Calculated properties

trisilylamine adsorbed on aminated monoclinic HfO2(001), with 3.8 bridging NH2 and 3.8 bridging OH per nm², molecular adsorption, coverage 0.95 nm⁻² by RPBE-D3//r2SCAN+rVV10 (remark: not checked against measurements; the surface is metastable, as it has a lower form) → adsorbate binding energy E_b (more negative = stronger binding) -0.41 eV
CH₃OH on Ru(101̄5) with 8.9 preadsorbed O atoms per nm², slab area 1.35 × 10⁻¹⁴ cm² per cell by optB88-vdW//rev-vdW-DF2 (remark: the same calculation in rev-vdW-DF2 missed its lab check on clean surfaces; the search may have missed a lower arrangement of the layer) → adsorption energy ΔE_ads (exothermic negative) -1.17 eV, E_ads − E_ads(clean surface), positive if weaker -0.13 eV
Rh(EtCp)(chd) adsorbed on Rh(211) precovered with 7.3 CO per nm², 1.78 nm² cell, chd: 1,3-cyclohexadiene by RPBE//rev-vdW-DF2 (remark: the same calculation in rev-vdW-DF2 missed its lab check on clean surfaces) → adsorption energy ΔE_ads (exothermic negative) 0.96 eV
1,3-CHD* on Mo(110) precovered with 1.7 C₆H₆ nm⁻², 1.75 nm² cell, chd: 1,3-cyclohexadiene by optB88-vdW//rev-vdW-DF2 (remark: the same calculation in rev-vdW-DF2 missed its lab check on clean surfaces) → adsorption energy ΔE_ads (exothermic negative) -2.30 eV